Simulation summary

Crystal & Space group & Case & Theory & Surface energy [J m⁻²] \\
\hline
GaAsSe3(010) surface & #36 & - & r2SCAN+rVV10 & 0.15 \\
In3Se4(211) surface & #121 & - & r2SCAN+rVV10 & 0.26 \\
HgZnSeS & R3m & (10-14) surface & r²SCAN & 0.38 \\
Sc6ZnTe2 & P-62m & (11-21) surface & LDA & 1.27 \\